DFT results

[r2SCAN] Zr3Ti2Pt3 (P63/mcm), neutral Ti interstitial, 32-atom cell: density of states within about 0.4 eV of the Fermi level = 0.965 states/eV per atom
[MACE-MPA-0 (machine-learned potential)] Hf2FeIr2CuGa2 (P-4m2): bulk modulus = 172 GPa
[rev-vdW-DF2] GaNi3Ca2Si4 (C222), nickel-site silver (4-fold site), 1 in 9: density of states within about 0.4 eV of the Fermi level = 0.367 states/eV per atom
[rev-vdW-DF2] InPt3Rh(001) surface (Cmcm), 3.9 Å film: density of states within about 0.2 eV of the Fermi level = 1.176 states/eV per atom